We ran OFR2 on AgSnAs (C2) and found that its near-Fermi-level density of states (DOS, window half-width ≈ 0.2 eV) is 0.191 states/eV per atom.
When Co3Cu (P-6m2) (+1.6% biaxial strain in the (0001) plane, other dimensions held) is calculated with DFT-PBEsol, the total magnetic moment per atom is 1.17 Bohr magnetons per atom.
We ran TASK on Ba₃SSe₂ (P3̄m1) and found that its CBM effective mass is 0.43 m_e.
We ran DFT-PBEsol on Li₂HgGeS₂Se₂ (Fmm2) (at the lattice parameters of Li₂HgSiS₂Se₂) and found that its Voigt–Reuss–Hill shear modulus is 14.86 GPa, its Hill-averaged Young's modulus is 40.10 GPa, its Poisson's ratio from the Hill-averaged bulk and shear moduli is 0.349, its polycrystalline longitudinal elastic wave velocity v_l is 3.641 km/s and its transverse elastic wave velocity in the polycrystal is 1.752 km/s.